First-principles data

| Formula | Case | Method | Remark | Result |
|---|---|---|---|---|
| an isolated pair of neutral Ne and Se atoms | lowest electronic state found, relative to the separate atoms | scalar-relativistic MP2 | not checked against measurements | potential energy of interaction with the atoms 0.45 Å apart 938.7 eV; potential energy of interaction with the atoms 0.5 Å apart 696.6 eV; potential energy of interaction with the atoms 0.6 Å apart 408.6 eV; potential energy of interaction with the atoms 0.7 Å apart 244.0 eV; potential energy of interaction with the atoms 0.8 Å apart 143.9 eV; potential energy of interaction with the atoms 0.9 Å apart 85.44 eV |
| free pair of neutral silver and cadmium atoms | ΔE = E_pair − ΣE_atom, lowest electronic state identified | scalar-relativistic CCSD(T) | not checked against measurements; less sure, as one determinant describes the pair poorly | potential energy of interaction with the atoms 1.3 Å apart 73.88 eV |